First-principles data

We ran DFT-HSE06 on Cs2Ag2US4 (C2/m) and found that its computed band gap is 2.3 eV.

We ran DFT-r2SCAN on PdPtZn2 (Fm-3m) and found that its computed band gap is 0.0 eV.

We ran r2SCAN+rVV10 on Th5PSe4 (I4/mmm) and found that its computed band gap is 0.0 eV.

When Y(OH)Se (P21/m) is calculated with DFT-HSE06, the computed band gap is 3.1 eV.